NiFe15 (Pm-3m), cobalt substituting for iron (Co_Fe) (site 4 of 4), on 1 of 30 sublattice sites by PBEsol => substitution energy E_sub -0.01 eV
vanadium disilicide (P3212), lead substituting for vanadium (Pb_V), on 1 of 9 sublattice sites by MS-PBEl (remark: doubtful: it includes the strain energy of another functional's geometry) => substitution energy E_sub 6.87 eV
monoclinic zinc diarsenide, gold substituting for zinc (Au_Zn) (site 1 of 2), on 1 of 16 sublattice sites by N12 (remark: doubtful: it includes the strain energy of another functional's geometry) => substitution energy E_sub 0.86 eV
ordered Hf0.5Ti0.5Al2 (F-43m), zinc substituting for aluminum (Zn_Al), on 1 of 32 sublattice sites by HSE06 (remark: doubtful: it includes the strain energy of another functional's geometry) => substitution energy E_sub 0.02 eV
MgZr2N3 (Pnma), Co substituting for Mg, 1 in 8 by r2SCAN => substitution energy E_sub 2.42 eV
spinel zinc gallate, phosphorus substituting for oxygen (P_O), on 1 of 16 sublattice sites by MACE-MPA-0 (machine-learned potential) => substitution energy E_sub 5.52 eV
HfZr2TiSi8 (Amm2), Ta substituting for Zr, 1 in 8 by PBEsol => substitution energy E_sub 1.19 eV
CZTSe (I-42m), chromium substituting for copper (Cr_Cu), on 1 of 8 sublattice sites by PBEsol => substitution energy E_sub 0.93 eV
orpiment (arsenic trisulfide) (P21/c), bromine substituting for sulfur (Br_S) (site 1 of 3), on 1 of 24 sublattice sites by rVV10 => substitution energy E_sub 0.44 eV
CrB-type niobium monoboride, palladium substituting for niobium (Pd_Nb), on 1 of 14 sublattice sites by PBEsol => substitution energy E_sub 2.46 eV
AlNiCo8Nb2 (P3m1), iron substituting for cobalt (Fe_Co) (site 4 of 4), on 1 of 24 sublattice sites by PET-OMat-S (machine-learned potential) => substitution energy E_sub 0.00 eV
AlSc2YN4 (Cmmm), selenium substituting for nitrogen (Se_N) (next to 1 Al, 4 Sc and 1 Y), on 1 of 16 sublattice sites by LDA (remark: doubtful: it includes the strain energy of another functional's geometry) => substitution energy E_sub 3.05 eV